Task: estimate the r2SCAN meta-GGA result for AuGeAs2 in C2/m, #12 (biaxial ε∥ = +3%, (100) plane).
Answer: longest distance from Au to its first shell of neighbours 2.849 Å and strain normal to the (100) plane -0.745 %

Q: What does PET-OMat-S (machine-learned potential) give for La2AuCu in P4/mmm, #123?
A: The volume is 25.9 Å³ per atom.

Task: estimate the r2SCAN+D3(BJ) result for C2HgN2Se2 in P21/c, #14.
Answer: lowest optical phonon at the zone centre (negative if imaginary) 13.34 cm⁻¹

Task: estimate the GGA-PBEsol result for TiAgSn in F-43m, #216 (in the ScAgSn lattice).
Answer: density of states within about 0.2 eV of the Fermi level 1.437 states/eV per atom, mean Fermi velocity 1.516 10⁵ m/s, spin polarisation near the Fermi level 70.48 %, largest spin moment on one atom 0.653 μB, Drude plasma energy (mean over directions) 2.547 eV and resistivity times mean free path, ρλ (mean over directions) 16.14 10⁻¹⁶ Ω m²

Q: What does PET-OMAD-S+D3(BJ) (machine-learned potential) give for Sn2TiS2Se4 in P3m1, #156?
A: The elastic constant C44 is 16.36 GPa and the Poisson's ratio (Hill average) is 0.266.

Q: What does MACE-MPA-0 (machine-learned potential) give for HfTaAg in P4/nmm?
A: The elastic constant C44 is 64.55 GPa, the Poisson's ratio (Hill average) is 0.345, the longitudinal speed of sound in a polycrystal is 3.651 km/s, the transverse speed of sound in a polycrystal is 1.775 km/s and the elastic Debye temperature is 222.2 K.

Q: What does GGA-PBEsol give for CGe5Si2 in P3m1, #156?
A: The density of states within about 0.2 eV of the Fermi level is 0.093 states/eV per atom.

Task: estimate the r2SCAN meta-GGA result for TiMo5Si4 in P4/mmm.
Answer: volume 14.4 Å³ per atom